We ran rVV10 on NbCr2Se6 (C2/m) and found that its volume per atom is 21.7 A^3/atom.
When B substituting for C (site 3 of 5) in Si6C5Ge (Pm) (1 in 10) is calculated with SG4 (remark: doubtful: it includes the strain energy of another functional's geometry), the ΔE_sub is 0.34 eV.
We ran SevenNet-l3i5 (machine-learned potential) on the (001) surface plane of MnPd10 (C2/m) (film thickness 11.8 Å) and found that its surface formation energy is 1.42 J/m².
When the (001) surface plane of CuSbS2 (C2/c) (film thickness 5.3 Å) is calculated with MS-B86bl (remark: doubtful: it includes the strain energy of another functional's geometry), the surface formation energy is -0.03 J/m².